Simulation summary

According to rev-vdW-DF2, the reaction HCOOH* → HCO* + OH* on Ir(211) precovered with 1.6 (EtCp) per nm² (1.82 nm² cell) (remark: this method missed its lab check on clean surfaces' barriers) has an intrinsic activation energy of the surface step, from the adsorbed reactant of 0.55 eV and a reverse activation energy relative to the separately adsorbed products of 1.40 eV.

At the rev-vdW-DF2 level, the reaction AlH3(N(CH3)3)* → AlH2(N(CH3)3)* + H* on Rh(111) precovered with 2.5 Me-amd per nm² (1.57 nm² cell, Me-amd: N,N'-dimethylacetamidinate) (remark: this method missed its lab check on clean surfaces' barriers; it may split as it lands) shows an intrinsic activation energy of the surface step, from the adsorbed reactant of 0.09 eV.

According to optB88-vdW//rev-vdW-DF2, the reaction N₂H₄* → 2 NH₂* on Ru(101̄5) precovered with 1.8 (EtCp) per nm² (A = 1.69 nm²) (remark: the same calculation in rev-vdW-DF2 missed its lab check on clean surfaces' barriers) has an intrinsic activation energy of the surface step, from the adsorbed reactant of 0.23 eV and a reverse activation energy relative to the separately adsorbed products of 2.84 eV.

At the r²SCAN+rVV10//rev-vdW-DF2 level, the bond-breaking step MoO₂Cl₂* → MoOCl₂* + O* on aluminum-precovered molybdenum (110), 14.3 Al nm⁻² (A = 1.12 nm²) (remark: the same calculation in rev-vdW-DF2 missed its lab check on clean surfaces' barriers; it may split as it lands) shows an intrinsic activation energy of the surface step, from the adsorbed reactant of 1.00 eV.

At the RPBE//rev-vdW-DF2 level, the reaction Ti(CH3)2(Cp)* → Ti(CH3)2* + (Cp)* on N/Ti-terminated TiN(100) (remark: the saddle has no imaginary mode on a rigid slab) shows an intrinsic activation energy of the surface step, from the adsorbed reactant of 1.82 eV.

At the r²SCAN+rVV10//rev-vdW-DF2 level, HCHO* → CH₂* + O* on Al/Ru-terminated RuAl(110) (remark: the same calculation in rev-vdW-DF2 missed its lab check; the slab's lower magnetic state isn't used) shows an intrinsic activation energy of the surface step, from the adsorbed reactant of 0.77 eV and a transition-state energy relative to the gas-phase reactant of -1.23 eV.

According to optB88-vdW//rev-vdW-DF2, the surface reaction SiHCl₃_ad → SiCl₃_ad + H_ad on Si-terminated Mo₃Si(110) in the presence of 16.3 coadsorbed O per nm² (A = 1.35 nm²) (remark: the same calculation in rev-vdW-DF2 missed its lab check on clean surfaces' barriers; the surface itself rearranges; the layer rearranges into a lower form than its reference; counts from the reactant's rearranged layer; the top may be too high, as its layer is in a higher form than the reactant's; the search may have missed a lower arrangement of the layer; may include a further rebuilding of the surface; only an estimate, as no saddle converged) has an intrinsic activation energy of the surface step, from the adsorbed reactant of 1.14 eV.

At the rev-vdW-DF2 level, the Hf(HCl)(NH)Cl* fragmentation step giving Hf(NH)Cl* + HCl* on a HfN(100) slab with an Hf/N mixed termination (remark: this method missed its lab check; freeing the products takes more than this barrier; a reactant or product has no intact minimum; further bonds break past the saddle) shows an intrinsic activation energy of the surface step, from the adsorbed reactant of 0.17 eV.

At the rev-vdW-DF2 level, the reaction Ta(N(CH3)2)2* → Ta(N(CH3)2)* + N(CH3)2* on Al-terminated Al3Ta(110) precovered with 17.2 Al per nm² (1.4 nm² cell) (remark: this method missed its lab check on clean surfaces' barriers; a lower path, on which other bonds change too, may exist) shows an intrinsic activation energy of the surface step, from the adsorbed reactant of 0.90 eV.

According to rev-vdW-DF2, the reaction Al(Me-amd)(CH3)2* → Al(CH3)2* + Me-amd* on Al/Cu-terminated θ-CuAl2(101) (Me-amd: N,N'-dimethylacetamidinate) (remark: this method missed its lab check; the top lies below the separated reactants or products) has an intrinsic activation energy of the surface step, from the adsorbed reactant of 0.12 eV and a transition-state energy relative to the gas-phase reactant of -1.25 eV.

According to RPBE//rev-vdW-DF2, the reaction HfCpCl3* → Hf(cyclo[CCHCHCHCH])Cl3* + H* on Si-terminated HfSi(210) (axes b < c < a) (remark: the barrier may be too low, as DFT didn't follow the whole path) has an intrinsic activation energy of the surface step, from the adsorbed reactant of 0.89 eV and a transition-state energy relative to the gas-phase reactant of 0.42 eV.

At the rev-vdW-DF2 level, the reaction TiCpCl3* → TiCl3* + (Cp)* on Al-terminated Al3Ti(110) precovered with 17.1 H per nm² (A = 1.4 nm²) (remark: this method missed its lab check on clean surfaces' barriers; the layer rearranges into a higher form than its reference, and a lower one may exist; the search may have missed a lower arrangement of the layer; the path may rise further; only an estimate, as no saddle converged) shows an intrinsic activation energy of the surface step, from the adsorbed reactant of 1.32 eV.

At the RPBE//rev-vdW-DF2 level, the reaction Ti(CH3)2Cp2* → Ti(cyclo[CCHCHCHCH])(CH3)2(Cp)* + H* on Si-terminated C54-TiSi2(111) precovered with 8.8 Si per nm² (A = 1.82 nm²) (remark: a pose with a barely broken bond is lower; an adsorbed state may be short-lived; the search may have missed a lower arrangement of the layer; the reactant is unbound in this method, so this means little) shows an intrinsic activation energy of the surface step, from the adsorbed reactant of 1.14 eV.

At the RPBE//rev-vdW-DF2 level, the surface reaction SiH₂I₂_ad → SiH₂I_ad + I_ad on Si-terminated TaSi₂(101̄2) in the presence of 9.2 coadsorbed Cl per nm² (A = 1.53 nm²) (remark: the surface itself rearranges; the layer rearranges into a lower form than its reference; it may split as it lands; the layer has a lower arrangement that the search missed; the barrier may be too high, as the path starts above the reactants' lowest state; counts from the reactant's rearranged layer; the top may be too high, as its layer is in a higher form than the reactant's; may include a further rebuilding of the surface; the layer is metastable; DFT didn't follow the whole path; the reactant is unbound in this method, so this means little) shows an intrinsic activation energy of the surface step, from the adsorbed reactant of 3.86 eV.

At the RPBE//rev-vdW-DF2 level, the reaction Al(CH3CH(CH2)CH3)(CH3O)* → Al(CH3O)* + CH3CH(CH2)CH3* on Al-terminated D023-ZrAl3(110) shows an intrinsic activation energy of the surface step, from the adsorbed reactant of 0.85 eV.

According to rev-vdW-DF2, CH₃C(CH₂)N* dissociating to CH₂C(CH₂)N* + H* on Al/Cu-terminated η2-CuAl(001) (b < c < a) (remark: this method missed its lab check; the barrier may be too low, as DFT didn't follow the whole path) has an intrinsic activation energy of the surface step, from the adsorbed reactant of 1.11 eV.

According to optB88-vdW//rev-vdW-DF2, the reaction Rh(CH2CHCH2)(CO)2* → Rh(CO)2* + CH2CHCH2* on Al/Rh-terminated RhAl(110) precovered with 15.8 Al per nm² (1.01 nm² cell) (remark: the same calculation in rev-vdW-DF2 missed its lab check on clean surfaces' barriers; the surface itself rearranges; DFT didn't follow the whole path; the saddle is mainly another motion than the bond's breaking) has an intrinsic activation energy of the surface step, from the adsorbed reactant of 0.31 eV and a transition-state energy relative to the gas-phase reactant of -1.96 eV.

At the optB88-vdW//rev-vdW-DF2 level, the reaction NiCpN* → Ni(Cp)* + N* on Al-terminated Ni2Al3(10-11) (remark: the same calculation in rev-vdW-DF2 missed its lab check) shows an intrinsic activation energy of the surface step, from the adsorbed reactant of 0.44 eV.

According to rev-vdW-DF2, the reaction Al(acac)(CH3)2* → Al(CH3)2* + acac* on Co(0001) (acac: acetylacetonate) (remark: this method missed its lab check; a lower path, on which other bonds change too, may exist; only an estimate, as no saddle converged; further bonds break past the saddle) has an intrinsic activation energy of the surface step, from the adsorbed reactant of 1.18 eV and a transition-state energy relative to the gas-phase reactant of -0.10 eV.

At the RPBE//rev-vdW-DF2 level, Co(CO)₃* → Co(CO)₂* + CO* on Co-precovered, Si-terminated CoSi₂(111) (2.7 Co/nm²) (A = 1.12 nm²) shows an intrinsic activation energy of the surface step, from the adsorbed reactant of 0.12 eV.

According to rev-vdW-DF2, the reaction NiCp2* → Ni(cyclo[CCHCHCHCH])(Cp)* + H* on Ni/Si-terminated NiSi(111) precovered with 5.2 Cl per nm² (A = 1.54 nm²) (remark: this method missed its lab check on clean surfaces' barriers; the layer rearranges into a higher form than its reference, and a lower one may exist; the search may have missed a lower arrangement of the layer) has an intrinsic activation energy of the surface step, from the adsorbed reactant of 1.12 eV and a change in transition-state energy from the clean surface, with both energies relative to the gas of 0.82 eV.

According to rev-vdW-DF2, the reaction C2H2* → 2 CH* on Si-terminated ZrSi2(021) (axes c < a < b) (remark: this method missed its lab check) has an intrinsic activation energy of the surface step, from the adsorbed reactant of 1.18 eV and a transition-state energy relative to the gas-phase reactant of -1.36 eV.

At the rev-vdW-DF2 level, the elementary step WO₂Cl₂* → WO₂Cl* + Cl* on the Si termination of tetragonal WSi₂(112) at 5.6 nm⁻² I precoverage (A = 1.24 nm²) (remark: this method missed its lab check on clean surfaces' barriers; the surface itself rearranges; the layer rearranges into a lower form than its reference; an adsorbed state may be short-lived; the saddle has no imaginary mode on a rigid slab; counts from the reactant's rearranged layer; the top may be too high, as its layer is in a higher form than the reactant's; may include a further rebuilding of the surface) shows an intrinsic activation energy of the surface step, from the adsorbed reactant of 0.54 eV.